Computed values

With PBE, we obtain for rhombohedral Ti2BiLiO6 (R3) ((0001) in-plane biaxial strain of -1.5%) a directionally averaged hole effective mass (harmonic mean) of 1.902 m0.